Relaxed structures from a DFT study of the Ga vacancy at the Ga core of the Lomer edge dislocation in GaAs (F-43m)

They can include metastable forms and reference structures, such as a clean host or a free molecule. Learned potentials proposed many of the starting structures, and made any amorphous part.

The defect in the dipole's cell (As280Ga279, charge -2, net moment 1 μB), relaxed in r2SCAN:
559
Lattice="19.9079 -20.1493 -2.0116 19.9108 20.1493 1.9971 0 0 16.0337" pbc="T T T"
Ga 19.941 -18.006 -0.004
As 22.029 -16.589 0
As 18.064 -16.512 -0.006
Ga 20.438 -12.251 -0.004
Ga 24.435 -12.323 0.001
Ga 16.543 -12.132 -0.007
Ga 12.631 -11.968 -0.009
As 26.523 -10.923 -0.002
As 22.46 -10.828 -0.003
As 10.617 -10.66 -0.01
As 14.636 -10.666 -0.009
As 18.531 -10.748 -0.006
Ga 8.626 -6.651 -0.01
Ga 12.594 -6.653 -0.013
Ga 16.486 -6.543 -0.008
Ga 20.362 -6.473 -0.006
Ga 24.377 -6.483 -0.006
Ga 28.469 -6.399 -0.006
Ga 32.584 -6.391 -0.009
As 10.611 -5.344 -0.015
As 6.725 -5.198 -0.008
As 14.494 -5.197 -0.009
As 18.353 -5.027 -0.007
As 22.32 -5.031 -0.006
As 26.357 -4.987 -0.007
As 34.691 -4.979 -0.01
As 30.523 -4.866 -0.009
Ga 11.767 -1.153 -0.007
Ga 9.304 -1.113 -0.021
Ga 5.609 -0.794 -0.048
Ga 15.653 -0.787 -0.009
Ga 1.547 -0.735 0.003
Ga 19.69 -0.736 -0.009
Ga 23.729 -0.701 -0.009
Ga 37.32 -0.697 -0.012
Ga 27.817 -0.626 -0.01
Ga 33.231 -0.623 -0.011
As 7.633 0.624 0.221
As 19.532 -19.408 2
Ga 22.257 -15.153 1.993
Ga 18.289 -15.094 1.997
As 24.357 -13.772 2.002
As 20.327 -13.676 2
As 16.475 -13.512 1.997
Ga 18.524 -9.351 1.997
Ga 22.454 -9.378 1.998
Ga 26.503 -9.428 1.995
Ga 10.614 -9.315 1.994
Ga 14.621 -9.317 1.995
As 8.606 -8 1.993
As 12.621 -7.997 1.993
As 16.573 -7.917 1.995
As 20.472 -7.9 1.998
As 24.468 -7.945 1.998
As 28.513 -7.897 1.997
Ga 10.606 -3.998 1.981
Ga 6.822 -3.818 1.995
Ga 14.362 -3.819 1.989
Ga 18.146 -3.607 1.995
Ga 22.126 -3.597 1.997
Ga 26.219 -3.53 1.996
Ga 34.829 -3.523 1.994
Ga 30.524 -3.371 1.995
As 8.783 -2.488 1.96
As 12.414 -2.466 1.977
As 5.09 -2.186 1.983
As 16.105 -2.189 1.993
As 20.049 -2.145 1.996
As 24.059 -2.122 1.996
As 36.983 -2.119 1.992
As 28.22 -2.03 1.995
As 32.822 -2.027 1.993
Ga 13.1 2.047 1.991
Ga 4.075 2.107 2.017
Ga 17.23 2.114 1.994
Ga 21.217 2.149 1.995
Ga 25.142 2.206 1.994
Ga 35.918 2.208 1.991
Ga 28.8 2.679 1.991
Ga 32.264 2.685 1.99
As 10.797 3.054 2.005
As 15.1 3.49 1.996
As 19.145 3.592 1.995
As 23.09 3.64 1.994
As 26.781 3.934 1.991
As 34.282 3.94 1.99
As 30.53 4.28 1.99
Ga 8.614 7.647 2.012
Ga 12.665 7.711 2.003
Ga 16.729 7.87 1.998
Ga 20.717 7.907 1.995
Ga 24.606 8.016 1.991
Ga 28.516 8.18 1.989
As 10.623 9.213 2.006
As 14.65 9.272 2.001
As 18.703 9.343 1.998
As 22.622 9.405 1.993
As 26.51 9.482 1.989
Ga 24.648 13.606 1.988
Ga 16.77 13.683 2
Ga 20.777 13.681 1.996
As 18.822 15.125 1.999
As 22.779 15.118 1.996
As 6.343 3.19 2.083
Ga 9.346 -1.109 3.9
As 7.595 0.593 3.905
Ga 10.725 4.583 3.938
Ga 6.387 4.805 3.94
Ga 19.941 -18.005 4.002
As 22.029 -16.569 4.005
As 18.065 -16.51 4.003
Ga 20.437 -12.25 4.002
Ga 24.434 -12.311 3.998
Ga 16.542 -12.132 4.001
Ga 12.63 -11.968 4
As 26.521 -10.917 4
As 22.457 -10.823 4.004
As 10.616 -10.662 3.998
As 14.636 -10.667 3.999
As 18.53 -10.747 4.002
Ga 8.626 -6.652 3.994
Ga 12.591 -6.648 3.995
Ga 16.484 -6.541 3.997
Ga 20.362 -6.473 4.001
Ga 24.377 -6.484 4.002
Ga 28.468 -6.4 4
Ga 32.582 -6.392 4
As 10.606 -5.336 3.983
As 6.725 -5.199 3.993
As 14.492 -5.193 3.991
As 18.352 -5.026 3.999
As 22.319 -5.032 4.001
As 26.357 -4.987 4.001
As 34.689 -4.98 3.998
As 30.522 -4.866 4
Ga 11.802 -1.154 3.962
Ga 5.522 -0.82 4.024
Ga 15.662 -0.79 3.998
Ga 1.525 -0.741 4.013
Ga 19.692 -0.737 4.001
Ga 23.729 -0.702 4
Ga 37.314 -0.697 3.997
Ga 27.817 -0.626 3.999
Ga 33.229 -0.623 3.997
As 13.502 0.575 3.968
As 3.626 0.682 4.009
As 17.568 0.7 3.998
As 21.595 0.744 4
As 25.626 0.814 4
As 35.418 0.819 3.995
As 29.284 1.339 3.996
As 31.772 1.347 3.995
Ga 14.868 4.921 4
Ga 18.906 5.013 4
Ga 22.864 5.057 3.998
Ga 26.688 5.308 3.995
Ga 34.373 5.313 3.994
Ga 30.53 5.581 3.994
As 8.603 6.133 3.998
As 12.7 6.233 4.018
As 16.827 6.424 4.007
As 20.832 6.484 4.001
As 24.677 6.636 3.996
As 28.522 6.843 3.994
As 32.536 6.845 3.993
Ga 10.622 10.717 4.006
Ga 14.655 10.755 4.006
Ga 18.696 10.787 4.003
Ga 22.62 10.802 3.997
Ga 26.518 10.83 3.993
As 16.685 12.224 4.005
As 24.569 12.232 3.994
As 12.631 12.262 4.007
As 20.674 12.255 4
Ga 22.987 16.542 3.997
Ga 19.013 16.56 4.003
As 21.081 18.002 4.002
As 19.544 -19.405 6.009
Ga 18.287 -15.092 6.007
Ga 22.251 -15.148 6.009
As 20.324 -13.671 6.009
As 24.341 -13.747 6.016
As 16.474 -13.51 6.006
Ga 18.523 -9.35 6.005
Ga 22.452 -9.376 6.008
Ga 26.503 -9.427 6.005
Ga 10.614 -9.316 6
Ga 14.621 -9.317 6.002
As 8.607 -8 5.998
As 12.62 -7.997 5.997
As 16.572 -7.917 6.001
As 20.47 -7.899 6.006
As 24.468 -7.946 6.007
As 28.511 -7.896 6.006
Ga 10.591 -3.966 5.96
Ga 6.843 -3.824 5.99
Ga 14.361 -3.822 5.991
Ga 18.15 -3.613 6.004
Ga 22.127 -3.6 6.006
Ga 26.219 -3.532 6.005
Ga 34.825 -3.524 6.003
Ga 30.523 -3.372 6.004
As 12.419 -2.457 5.967
As 8.766 -2.427 5.951
As 5.081 -2.222 6.017
As 16.107 -2.195 5.998
As 20.049 -2.146 6.005
As 24.059 -2.123 6.005
As 36.98 -2.119 6.001
As 28.22 -2.03 6.004
As 32.821 -2.026 6.002
Ga 8.09 1.846 5.958
Ga 13.031 1.92 5.989
Ga 4.035 2.083 6.009
Ga 17.181 2.105 6.001
Ga 21.196 2.148 6.003
Ga 25.132 2.206 6.003
Ga 35.919 2.208 5.999
Ga 28.795 2.678 6
Ga 32.262 2.685 5.999
As 10.618 3.087 5.984
As 6.206 3.466 6.027
As 15 3.467 6.002
As 19.107 3.586 6.004
As 23.074 3.639 6.003
As 26.774 3.932 6
As 34.281 3.939 5.999
As 30.526 4.279 5.999
Ga 8.608 7.655 5.985
Ga 12.661 7.717 6.012
Ga 16.726 7.872 6.01
Ga 20.714 7.908 6.004
Ga 24.604 8.015 6
Ga 28.515 8.179 5.998
As 10.619 9.216 6.011
As 14.648 9.274 6.016
As 18.701 9.344 6.008
As 22.62 9.405 6.001
As 26.509 9.48 5.997
Ga 24.646 13.606 5.999
Ga 16.768 13.683 6.01
Ga 20.775 13.681 6.004
As 18.82 15.125 6.007
As 22.778 15.119 5.999
Ga 19.945 -18.005 8.015
As 22.035 -16.569 8.017
As 18.069 -16.509 8.012
Ga 24.428 -12.301 8.024
Ga 20.434 -12.249 8.015
Ga 16.541 -12.131 8.01
Ga 12.629 -11.968 8.007
As 26.515 -10.91 8.017
As 22.452 -10.819 8.017
As 10.616 -10.661 8.005
As 14.634 -10.665 8.007
As 18.528 -10.745 8.011
Ga 8.635 -6.651 7.998
Ga 12.584 -6.639 7.991
Ga 16.485 -6.543 8.003
Ga 20.364 -6.476 8.013
Ga 24.378 -6.487 8.013
Ga 28.466 -6.401 8.012
Ga 32.579 -6.393 8.009
As 10.602 -5.316 7.973
As 6.73 -5.201 7.993
As 14.493 -5.194 7.995
As 18.354 -5.03 8.009
As 22.321 -5.034 8.011
As 26.356 -4.988 8.01
As 34.688 -4.981 8.007
As 30.521 -4.867 8.009
Ga 9.386 -1.214 7.992
Ga 11.825 -1.213 7.998
Ga 5.531 -0.829 8.015
Ga 15.67 -0.808 8.007
Ga 1.532 -0.745 8.02
Ga 19.689 -0.739 8.009
Ga 23.726 -0.702 8.009
Ga 37.319 -0.699 8.005
Ga 27.816 -0.626 8.007
Ga 33.23 -0.623 8.006
As 7.719 0.527 8.022
As 13.485 0.545 8.002
As 3.657 0.692 8.024
As 17.558 0.701 8.007
As 21.589 0.745 8.008
As 25.622 0.815 8.008
As 35.424 0.819 8.004
As 29.283 1.339 8.005
As 31.772 1.346 8.004
Ga 10.621 4.594 7.994
Ga 6.393 4.889 8.029
Ga 14.835 4.906 8.007
Ga 18.89 5.011 8.008
Ga 22.856 5.057 8.007
Ga 26.684 5.308 8.004
Ga 34.372 5.313 8.003
Ga 30.528 5.581 8.003
As 8.583 6.184 8.018
As 12.655 6.204 8.011
As 16.802 6.413 8.01
As 20.82 6.481 8.007
As 24.671 6.635 8.004
As 28.519 6.842 8.002
As 32.535 6.844 8.001
Ga 10.617 10.718 8.015
Ga 14.652 10.755 8.018
Ga 18.694 10.787 8.012
Ga 22.618 10.8 8.005
Ga 26.519 10.829 8.001
As 16.683 12.224 8.015
As 24.568 12.227 7.999
As 12.628 12.26 8.016
As 20.673 12.254 8.008
Ga 22.961 16.519 8.013
Ga 19.006 16.556 8.013
As 21.074 17.999 8.013
As 19.546 -19.406 10.019
Ga 22.253 -15.152 10.028
Ga 18.288 -15.092 10.017
As 24.346 -13.755 10.03
As 20.326 -13.673 10.019
As 16.475 -13.51 10.014
Ga 22.456 -9.383 10.027
Ga 26.503 -9.43 10.029
Ga 10.617 -9.313 10.008
Ga 14.617 -9.31 10.007
Ga 18.522 -9.349 10.016
As 8.611 -7.995 10.005
As 12.617 -7.986 10
As 16.571 -7.914 10.011
As 20.473 -7.902 10.019
As 24.469 -7.948 10.02
As 28.511 -7.898 10.019
Ga 10.612 -4.015 9.999
Ga 6.84 -3.852 10.007
Ga 14.377 -3.842 10.009
Ga 18.153 -3.616 10.013
Ga 22.128 -3.6 10.014
Ga 26.219 -3.531 10.014
Ga 34.828 -3.524 10.011
Ga 30.523 -3.372 10.013
As 8.786 -2.504 9.995
As 12.431 -2.492 10.005
As 5.102 -2.22 10.017
As 16.109 -2.2 10.013
As 20.05 -2.146 10.013
As 24.059 -2.122 10.013
As 36.985 -2.118 10.01
As 28.22 -2.03 10.012
As 32.823 -2.026 10.01
Ga 8.166 1.901 10.03
Ga 13.044 1.909 10.017
Ga 4.043 2.086 10.035
Ga 17.178 2.103 10.013
Ga 21.193 2.148 10.012
Ga 25.13 2.206 10.012
Ga 35.921 2.209 10.008
Ga 28.795 2.679 10.009
Ga 32.263 2.685 10.008
As 10.618 3.097 10.024
As 6.226 3.46 10.041
As 14.996 3.469 10.015
As 19.102 3.587 10.013
As 23.071 3.639 10.011
As 26.773 3.932 10.008
As 34.282 3.939 10.007
As 30.526 4.279 10.007
Ga 8.603 7.676 10.032
Ga 12.64 7.696 10.021
Ga 16.715 7.864 10.014
Ga 20.709 7.905 10.011
Ga 24.603 8.015 10.008
Ga 28.515 8.179 10.006
As 10.616 9.219 10.024
As 14.633 9.261 10.017
As 18.693 9.338 10.013
As 22.616 9.402 10.008
As 26.509 9.48 10.005
Ga 24.649 13.603 9.999
Ga 16.768 13.684 10.018
Ga 20.77 13.673 10.014
As 18.82 15.124 10.017
As 22.775 15.108 10.014
Ga 19.944 -18.005 12.027
As 22.032 -16.573 12.029
As 18.067 -16.51 12.02
Ga 20.439 -12.251 12.026
Ga 16.542 -12.129 12.017
Ga 12.631 -11.966 12.015
As 26.524 -10.924 12.035
As 22.467 -10.836 12.033
As 10.617 -10.658 12.013
As 14.635 -10.662 12.011
As 18.531 -10.747 12.019
Ga 8.635 -6.655 12.014
Ga 12.592 -6.652 12.013
Ga 16.486 -6.544 12.019
Ga 20.363 -6.474 12.021
Ga 24.378 -6.484 12.022
Ga 28.468 -6.4 12.022
Ga 32.582 -6.393 12.017
As 10.613 -5.336 12.015
As 6.728 -5.211 12.014
As 14.495 -5.198 12.02
As 18.354 -5.029 12.019
As 22.32 -5.033 12.019
As 26.357 -4.988 12.019
As 34.69 -4.98 12.015
As 30.523 -4.867 12.017
Ga 9.381 -1.231 12.007
Ga 11.82 -1.216 12.015
Ga 5.535 -0.837 12.025
Ga 15.667 -0.806 12.019
Ga 1.537 -0.744 12.032
Ga 19.688 -0.738 12.017
Ga 23.727 -0.701 12.017
Ga 37.321 -0.698 12.014
Ga 27.816 -0.626 12.016
Ga 33.232 -0.622 12.014
As 7.719 0.515 12.022
As 13.482 0.544 12.028
As 3.662 0.689 12.039
As 17.557 0.7 12.017
As 21.589 0.745 12.016
As 25.623 0.815 12.016
As 35.425 0.819 12.012
As 29.284 1.339 12.013
As 31.773 1.346 12.012
Ga 14.838 4.907 12.025
Ga 18.891 5.011 12.018
Ga 22.857 5.057 12.015
Ga 26.685 5.309 12.012
Ga 34.373 5.314 12.011
Ga 30.529 5.581 12.011
As 8.588 6.176 12.044
As 12.659 6.204 12.028
As 16.804 6.413 12.018
As 20.822 6.481 12.015
As 24.672 6.635 12.012
As 28.52 6.842 12.01
As 32.535 6.845 12.009
Ga 10.616 10.715 12.034
Ga 14.652 10.754 12.019
Ga 18.692 10.783 12.015
Ga 22.621 10.8 12.01
Ga 26.523 10.832 12.007
As 16.682 12.223 12.018
As 20.671 12.248 12.015
As 24.571 12.23 12.005
As 12.627 12.259 12.025
Ga 22.972 16.522 12.016
Ga 19.01 16.555 12.021
As 21.083 18.001 12.022
Ga 24.445 -12.333 12.056
Ga 10.631 4.585 12.064
Ga 6.4 4.877 12.065
As 19.542 -19.411 14.026
Ga 22.264 -15.157 14.042
Ga 18.291 -15.092 14.025
As 20.332 -13.677 14.027
As 16.477 -13.51 14.021
Ga 18.525 -9.351 14.024
Ga 22.454 -9.38 14.029
Ga 26.504 -9.429 14.034
Ga 10.615 -9.314 14.02
Ga 14.623 -9.318 14.019
As 8.608 -7.999 14.02
As 12.623 -7.999 14.016
As 16.574 -7.918 14.022
As 20.473 -7.9 14.025
As 24.469 -7.946 14.026
As 28.514 -7.898 14.026
Ga 10.605 -3.996 14.023
Ga 6.838 -3.837 14.015
Ga 14.364 -3.825 14.024
Ga 18.149 -3.611 14.022
Ga 22.127 -3.598 14.022
Ga 26.219 -3.53 14.022
Ga 34.829 -3.523 14.019
Ga 30.525 -3.371 14.021
As 8.784 -2.485 14.024
As 12.42 -2.468 14.037
As 5.086 -2.224 14.022
As 16.106 -2.195 14.026
As 20.05 -2.146 14.022
As 24.06 -2.122 14.021
As 36.984 -2.119 14.018
As 28.221 -2.03 14.02
As 32.823 -2.026 14.018
Ga 13.028 1.929 14.04
Ga 17.183 2.106 14.023
Ga 21.197 2.148 14.021
Ga 25.133 2.206 14.02
Ga 35.92 2.209 14.017
Ga 28.796 2.679 14.017
Ga 32.263 2.685 14.016
As 15.004 3.466 14.026
As 19.109 3.586 14.021
As 23.075 3.639 14.019
As 26.775 3.933 14.017
As 34.282 3.939 14.015
As 30.527 4.279 14.016
Ga 12.663 7.715 14.029
Ga 16.728 7.871 14.02
Ga 20.716 7.908 14.018
Ga 24.607 8.017 14.015
Ga 28.517 8.181 14.013
As 10.619 9.211 14.038
As 14.649 9.274 14.02
As 18.702 9.343 14.02
As 22.622 9.406 14.015
As 26.512 9.483 14.012
Ga 24.647 13.597 14.012
Ga 16.768 13.681 14.024
Ga 20.771 13.672 14.017
As 18.82 15.123 14.024
As 22.775 15.106 14.015
As 24.387 -13.809 14.057
Ga 8.064 1.753 14.135
Ga 4.037 2.078 14.063
As 10.629 3.071 14.061
As 6.22 3.432 14.061
Ga 8.609 7.646 14.074
As 17.565 0.698 16.025
As 21.594 0.743 16.024
As 25.626 0.814 16.024
As 35.422 0.818 16.02
As 29.284 1.339 16.021
As 31.773 1.346 16.02
Ga 14.873 4.921 16.027
Ga 18.909 5.014 16.024
Ga 22.866 5.058 16.023
Ga 26.69 5.31 16.02
Ga 34.375 5.315 16.019
Ga 30.531 5.582 16.019
As 12.706 6.232 16.022
As 16.83 6.425 16.022
As 20.835 6.485 16.022
As 24.678 6.638 16.019
As 28.523 6.845 16.018
As 32.537 6.847 16.017
Ga 10.623 10.716 16.039
Ga 14.655 10.754 16.03
Ga 18.696 10.786 16.026
Ga 22.62 10.8 16.021
Ga 26.52 10.83 16.018
As 16.685 12.224 16.029
As 24.569 12.229 16.019
As 12.631 12.261 16.033
As 20.674 12.254 16.025
Ga 22.971 16.52 16.015
Ga 19.011 16.557 16.028
As 21.082 18 16.031
As 13.489 0.566 16.051
As 3.663 0.668 16.056
Ga 10.74 4.573 16.098
As 8.617 6.12 16.067
Ga 6.432 4.747 16.161
